First-principles data

Calculations on KBr$_{2}$Cl$_{6}$ in C2/c, monoclinic with r²SCAN+rVV10 yield a calculated bandgap of 0.00 eV.
With r²SCAN, we obtain for CaAg$_{5}$In$_{2}$ in Immm, orthorhombic a width of the energy range where the principal components of Re ε differ in sign of 0.00 eV and an interband ε$_{2}$ averaged over 800–2500 nm of 36.